{"formula": "high-temperature BaGeO3 (100) surface", "case": "t_film = 6.8 Å", "xc": "r²SCAN", "surface energy σ [J/m2]": 0.68}
{"formula": "ordered Sn0.25Ge0.75Se2", "sg": "C2", "xc": "r²SCAN", "electron effective mass [m₀]": 0.36}
{"formula": "V3Ag2", "sg": "I4/mmm", "xc": "PBEsol", "electronic density of states near the Fermi level (within about 0.4 eV) [states/eV per atom]": 0.809}
{"formula": "Y2RuNi3Ga4", "sg": "P-4m2", "case": "tin-on-gallium substitution (site 2 of 3), substituted fraction x = 1/16", "xc": "PBEsol", "substitution energy [eV]": 0.28}